DFT results

* La$_{3}$GeSb [Cmcm]: r²SCAN+rVV10 μ$_{0M}$ 0.074 T, electron spin polarisation at ε$_{F}$ 0.0 %